Calculated properties

crystal	space group	theory	total magnetic moment per atom [μB/atom]
LiAu2	Immm	r2SCAN	0.00
LiVIrIn	F-43m	r2SCAN	0.00
BiNaP2Se6	P2_1, monoclinic	r2SCAN	0.00
Be4Pt3	I4/mmm, tetragonal	r2SCAN+rVV10	0.00